Calculated properties

Compound, System, Theory, Remark, Result
silicon dangling bond with three oxygen back bonds near the interface between SiO2 and Si(001) (model 3), "3.6 Å into the amorphous SiO2 from interface 2, total charge +1, reaction: Si-H + H on an anion → bare Si + H2", r2SCAN, one path at one site in one model; the same calculation in HSE06 missed its lab check, ΔE‡ (forward) 0.65 eV; ETS − EFS 0.31 eV; reaction energy 0.34 eV
near-interface Si dangling bond with three Si back-bonds at HfSiO4/Si(001), "0.6 Å into the Si from interface 1, the upper (001) face of Si against HfSiO4, total charge 0, reaction: Si• + H2O → Si-OH + H", LC-ωPBE, "one path at one site in one model; the released atom ends up bonded, not free; an end point may not be fully relaxed; more than one step, with one saddle converged; the path dips below its start; the reactants have a lower arrangement; not checked against measurements", ΔE‡ (forward) 1.03 eV
a C dangling bond (backed by three Si) near the interface of SiO2 on the polar faces of 4H-SiC, "0.8 Å into the 4H-SiC from interface 2, the C face, (000-1), of 4H-SiC against SiO2, total charge 0, reaction: C• + HF → C-F + H", RPBE, one path at one site in one model; not checked against measurements, ΔE‡ (forward) 2.34 eV; ETS − EFS 0.92 eV; reaction energy 1.42 eV
non-defect O atom near the interface of a-InGaZnO4 with an a-SiO2 overlayer (interface model 2), "6.6 Å into the amorphous InGaZnO4 from interface 1, total charge +1, reaction: O-H → H on another O, sought towards the channel's middle", HISS, one path at one site in one model; not checked against measurements, ΔE‡ (forward) 0.30 eV; ETS − EFS 2.30 eV; reaction energy -1.99 eV
O vacancy near the interface of SiO2 on Si0.75Ge0.25(001) strained to Si, "0.9 Å into the Si0.75Ge0.25 from interface 1, total charge 0, reaction: Si-Si + H2O → Si-OH + H-Si", RPBE, one path at one site in one model; not checked against measurements, ΔE‡ (forward) 1.08 eV; ETS − EFS 1.42 eV; reaction energy -0.35 eV